Simulation summary

Q: What does r²SCAN+SOC give for Ba substituting for La in La2Ir2Cu (space group C2/m) (1 in 12) (remark: doubtful: it includes the strain energy of another functional's geometry)?
A: The substitution energy is 1.40 eV.

Q: What does DFT (r2SCAN) give for Se substituting for Sb (Se_Sb) in strontium calcium antimonide SrCa8Sb6 (space group R-3) (1/12 substitution) (remark: doubtful: it relaxed to a cell whose proportions differ from the given one's by over 8%)?
A: The substitution energy is -0.66 eV.

Task: estimate the PET-OMat-S (machine-learned potential) result for Ni substituting for As (Ni_As) in strontium bismuth arsenide Sr5BiAs2 (space group Fmmm) (1/8 substitution).
Answer: substitution energy 3.33 eV

Q: What does MACE-MPA-0 (machine-learned potential) give for Ni substituting for Pd (Ni_Pd) in Y3PdAg2 intermetallic (space group P4/mmm) (1/4 substitution)?
A: The substitution energy is 1.13 eV.